Computed values

Compound, Space group, Case, Theory, Remark, Result
monoclinic HfO2, P21/c, "interstitial H next to interstitial N, net spin 1 μB at charge +1 and 0 μB at charge 0, in a metastable form at charge +1", HISS, one charge is never the lowest (negative U); this method missed its lab check, ε(+/0) − Ev 1.91 eV; donor ionization energy (+/0) 4.66 eV
4H-silicon carbide, -, "B substitutional on C adjacent to a F substitutional on C, ground-state configuration in each charge state", DFT (r2SCAN), its two charges lie on unlike sites or axes; not checked against measurements, ε(2+/0) − Ev 1.06 eV; pressure coefficient of the energy separation from the VBM up to the (+2/0) level -1 meV/GPa; rate of change with pressure of EC − ET for the (+2/0) level 3 meV/GPa
one excess Ru atom in hydrogenated a-SiCN at 21 at.% H, -, mean over the most stable site of each cell, PBEsol on r2SCAN geometries, not checked against measurements; the glass is a bond-switching model; the guest binds to a flaw of the glass in some cells; this method may prefer other sites; charge or spin leaves the guest in some cells; inside a band, ε(2+/+) − Ev -0.30 eV
β-Si3N4, P63/m, La on Si's site, DD-RSH-CAM, less sure for a partly filled d or f shell; the carriers may be the host's own; this method missed its lab check, acceptor ionization energy (0/−) 2.64 eV; Ec − ε(0/−) 4.24 eV
c-indium sesquioxide, -, "F substitutional on O adjacent to a Mg substitutional on In, ground-state configuration in each charge state", hybrid DFT (HSE06), not checked against measurements, ε(+/0) − Ev 0.35 eV; pressure coefficient of the energy separation from the VBM up to the (+1/0) level -11 meV/GPa; rate of change with pressure of EC − ET for the (+1/0) level 48 meV/GPa
Cu on Mo's site in free-standing monolayer 2H-MoS2, -, -, hybrid DFT (HSE06), such values missed their lab check, ε(+/0) − Ev 0.30 eV; donor ionization energy (+/0) 1.93 eV; ε(+1/0) vs. vacuum -6.08 eV; acceptor ionization energy (0/−) 1.33 eV; Ec − ε(0/−) 0.89 eV; ε(0/-1) vs. vacuum -5.05 eV
diamond cubic silicon, #227, "B at a substitutional site adjacent to Zn at a substitutional site, total magnetic moment 1 μB for q = 0 and 0 μB for q = -1", hybrid DFT (HSE06), the spin is unsure, acceptor ionization energy (0/−) 0.23 eV; Ec − ε(0/−) 0.91 eV
alpha-Al2O3, R-3c, "interstitial Co, in its lowest form at each charge", DD-r2SCAN, not checked against measurements, ε(2+/+) − Ev 4.83 eV; pressure coefficient of the energy separation from the VBM up to the (+2/+1) level -13 meV/GPa; rate of change with pressure of EC − ET for the (+2/+1) level 63 meV/GPa
Ti adatom on the Se side of free-standing monolayer Janus 2H-MoSSe, -, -, dielectric-dependent range-separated hybrid r2SCAN, the same atoms are lower as another defect; such values missed their lab check, ε(+/0) − Ev 1.50 eV; donor ionization energy (+/0) 1.09 eV; ε(+1/0) vs. vacuum -4.84 eV; acceptor ionization energy (0/−) 2.38 eV; Ec − ε(0/−) 0.21 eV; ε(0/-1) vs. vacuum -3.95 eV
zinc-blende indium(III) phosphide, #216, Sn substitutional on In, DD-RSH-CAM + a hydrogenic model with r2SCAN's band mass, this method missed its lab check, ε(+/0) − Ev 1.45 eV; donor ionization energy (+/0) 0.00 eV
ferroelectric LN, -, Ru interstitial, r2SCAN with HSE06 band edges, a lower state may be missing; less sure for a partly filled d or f shell; an unsure finite-size correction; a charge may not be stable; the host's gap is unsure; the guest may have taken a host atom's site, ε(4+/3+) − Ev 2.74 eV; Ec − ε(4+/3+) 2.29 eV
2H-molybdenum diselenide, #194, B substitutional on Mo, G0W0@r2SCAN + r2SCAN+rVV10 relaxation energies, a lower state may be missing; not converged with the cell's size; not checked against measurements, acceptor ionization energy (0/−) 0.58 eV
Sb_B–V_N complex in free-standing monolayer h-BN, -, -, r2SCAN+rVV10 + SOC, such values missed their lab check, ε(+/0) − Ev 1.06 eV; ε(+1/0) vs. vacuum -4.98 eV; acceptor ionization energy (0/−) 3.21 eV; ε(0/-1) vs. vacuum -2.83 eV
vacancy of W beside O on Se's site in free-standing monolayer 2H-WSe2, -, -, r2SCAN+rVV10, such values missed their lab check, ε(+/0) − Ev -0.05 eV; donor ionization energy (+/0) 1.75 eV; ε(+1/0) vs. vacuum -5.39 eV; acceptor ionization energy (0/−) 0.88 eV; Ec − ε(0/−) 0.83 eV; ε(0/-1) vs. vacuum -4.47 eV
InGaZnO4, P2/m, "Fe on Ga's site, with its cations ordered, net spin 4 μB at charge +1 and 5 μB at charge 0", HISS, this method missed its lab check, ε(+/0) − Ev 0.74 eV; donor ionization energy (+/0) 3.31 eV
t-zirconium oxide, -, Sr substitutional on Zr, r2SCAN with HSE06 band edges, the host's gap may be too narrow; the carriers probably lie mostly on the host's atoms, ε(0/2−) − Ev 1.46 eV; Ec − ε(0/2−) 4.25 eV
wurtzite GaN, P63mc, "O on N's site next to a vacancy of Ga, in its lowest form at each charge", DFT (r2SCAN), not checked against measurements, ε(−/2−) − Ev 1.41 eV; pressure coefficient of the energy separation from the VBM up to the (-1/-2) level 4 meV/GPa; rate of change with pressure of EC − ET for the (-1/-2) level 32 meV/GPa